First-principles data

Crystal	Symmetry	Functional	Remark	E_mix (ref. CaInSb and CaInAs, both R3m) [meV/atom]
monoclinic In2Ca2SbAs	#6	PET-OMAD-S (machine-learned potential)	doubtful: the cell and its end members may not have kept one structure	10.82